Formula	Case	Method	Remark	Ground-state Bader charge of Zn [e]	Bader charge on Zn in the core-hole state, including the charge of the hole [e]
bare a-InGaZnO4	surface Zn atom (bonded to 3 O, and to F of the adsorbate; 1.5 Å below the adsorbate-free surface's top heavy atom) beside intact adsorbed MoF6, 0.86 nm⁻² coverage	r²SCAN on r²SCAN+rVV10 geometries	one small patch, and a learned potential made the glass; partly dissociated, with a bond stretched by over 18%; a bond of the surface opens	1.38	1.98
hydroxylated wurtzite ZnO(0001), with 5.6 bridging OH per nm²	surface Zn atom (bonded to 5 O; 1.1 Å below the adsorbate-free surface's top heavy atom; one of 2 alike) beside intact adsorbed aniline, coverage 0.92 per nm²	r²SCAN on r²SCAN+rVV10 geometries	the slab has an unscreened polarization field; a bond of the surface opens	1.32	1.91